First-principles data

compound	space group	system	theory	remark	result
gas-phase dissociation RhCp(CO)(SMe2) → Rh(CO)(SMe2) + Cp	-	-	r2SCAN-D4//ωB97X-D3(BJ)	not checked against measurements	bond cleavage energy at 0 K 3.44 eV
bare Ru(0001)	-	reaction [C2H3O2]* + Ru(EtCp)(NC4H4) → EtCp* + [C2H3O2]Ru(NC4H4)* (Ru(EtCp)(NC4H4) = (ethylcyclopentadienyl)(pyrrolyl)ruthenium) at a full inhibitor layer of acetic acid (bound by AcOH → C2H3O2* + ½ H2; 7.6 per nm²), less one molecule per cell,, 1.57 nm² cell	r2SCAN+rVV10	not checked against measurements; from a constrained structure, not a true saddle	saddle-point energy relative to the isolated reactants 4.29 eV; E_TS − E_IS, with the adsorbed state as initial state (IS) 4.92 eV
H–Cl pair (neutral atoms, isolated)	-	energies in the center-of-mass system, classical scattering by the repulsive branch of the lowest state identified	scalar-relativistic ωB97M-V	not checked against measurements	transport cross section at 100 eV 0.731 Å²; transport cross section at 300 eV 0.299 Å²; transport cross section at 1000 eV 0.0834 Å²; transport cross section at 3000 eV 0.0216 Å²
N(CH3)2 transfer from adsorbed AlH2(N(CH3)2) to the Mo(110) surface (leaving adsorbed AlH2)	-	-	harmonic transition-state theory on rev-vdW-DF2	this method missed its lab check on barriers	log10(k_1/s⁻¹), forward step, T = 200 °C 8.4; log10(k_1/s⁻¹), forward step, T = 300 °C 9.2; log10(k_1/s⁻¹), forward step, T = 400 °C 9.9; common logarithm of the rate constant of the back reaction in s⁻¹ per site, at 300 °C and unit coverages 7.8; log10 of the reaction probability per incident gas molecule at 300 °C 0.0
4H-SiC	P63mc	complex formed by an O substitutional on C and an O substitutional on C, 4H polytype, charge +1, spin 1/2, on the hexagonal site of C and the hexagonal site of C, about C1 symmetry, nucleus: O with 3 Si at 1.81 to 1.87 Å, part of the defect, 3.91 Å from the atom with the most spin	hybrid DFT (HSE06)	this charge is never the stable one	¹⁷O principal hyperfine coupling constant (smallest in magnitude) -0.03 MHz; intermediate-magnitude principal value of the ¹⁷O hyperfine tensor 0.22 MHz; principal component of A(¹⁷O) with the largest absolute value -1.72 MHz; core spin-polarisation contribution to A_iso(¹⁷O) 0.48 MHz
amorphous indium gallium zinc oxide with an atomic ratio of In:Ga:Zn = 2:1:1	-	Ga atom (bonded to 5 O; 1.96 Å from the defect) at an O vacancy (charge +2; the missing O was bonded to 1 In, 1 Ga and 2 Zn; nearest metals Zn at 1.9 Å, Ga at 2.0 Å, In at 2.0 Å, Zn at 2.7 Å and Zn at 3.7 Å)	DFT (r2SCAN)	such values missed their lab check; a learned potential made the glass; includes a lasting rearrangement of the glass	C_Q(⁷¹Ga) 26.9 MHz; quadrupolar asymmetry parameter η_Q 0.21
near-interface oxygen vacancy in a-ZrO2/a-Al2O3	-	mixed Al/Zr coordination (2 Al, 1 Zr), 1.1 Å inside a-Al2O3 from interface 2	HISS	one site in one model; a metastable level in HSE06; the same calculation in HSE06 missed its lab check	+1/0 trap level above the valence band edge of amorphous ZrO2 4.34 eV
methylated amorphous SiO2 (a model of SiOCH), with 2.8 Si-CH3 and 1.4 OH per nm², carrying the product of O-H* + Ru(dmbd)(CO)3 → O-Ru(CO)3(dmbd·H)*	-	reaction Ru(CO)3(dmbd·H)* + H2 → RuH(CO)3(dmbd·H)* + H* (with that H on an atom that held the fragment), surface cell area 1.45 nm²	r2SCAN+rVV10	one patch of a glass that a learned potential made; the slab may have a lower form	d_H-O (new bond, product state) 0.97 angstrom; d_Ru-H (new bond, product state) 1.64 angstrom
hydroxylated bixbyite In2O3(111) with 3.4 bridging OH/nm²	-	reaction O-H* + ZnMe2 → O-ZnMe* + CH4 (first ligand exchange), 1.78 nm² supercell	transition-state theory on r2SCAN+rVV10	this method missed its lab check on barriers	log10(rate/s⁻¹) per free site from the gas at 1 Torr, 400 °C 4.4; log10 of the rate constant in s⁻¹ from an intermediate at 100 °C 3.4; log10 of the rate constant in s⁻¹ from an intermediate at 200 °C 5.5; log10 of the rate constant in s⁻¹ from an intermediate at 300 °C 6.9; log10 of the rate constant in s⁻¹ from an intermediate at 400 °C 7.9
GaSb	F-43m	P on Sb's site at the antiphase boundary on (110), charge 0	r2SCAN (VASP)	-	phosphorus Bader net charge at the nearest site to the fault plane -0.7 e; distance from P on the site closest to the fault plane to its nearest Ga neighbor 2.447 angstrom; off-site shift Δr(P) at the site closest to the fault 0.05 angstrom; QTAIM charge of P at a site remote from the fault -0.8 e; shortest nearest-neighbour distance d(P–Ga) at a site remote from the fault 2.436 angstrom; off-center displacement of P far from the fault 0.01 angstrom
amorphous Ga-Zn oxide (Ga:Zn = 1:2)	-	H atom (neighbours Zn at 1.81 Å (which has 4 O); nearest O at 2.17 and 2.25 Å) with the most spin in its sphere at interstitial H (charge 0; as H on metal; nearest metals Zn at 1.8 Å, Zn at 2.3 Å, Zn at 2.4 Å, Ga at 2.7 Å and Ga at 2.8 Å)	HSE06 on r2SCAN geometries	a learned potential made the glass; the structure isn't a minimum in HSE06; this form is never the stable one in HSE06	s-like net spin within the atom's PAW radius 0.275 electrons
elementary step cyclo[CCCHCHCHCH]* → cyclo[CCCCHCHCH]* + H* on the Ir(111) surface	-	-	harmonic transition-state theory on optB88-vdW//rev-vdW-DF2	the same calculation in rev-vdW-DF2 missed its lab check on barriers	log10(k_1/s⁻¹), forward step, T = 200 °C 1.6; log10(k_1/s⁻¹), forward step, T = 300 °C 3.6; log10(k_1/s⁻¹), forward step, T = 400 °C 5.0; common logarithm of the rate constant of the back reaction in s⁻¹ per site, at 300 °C and unit coverages 8.4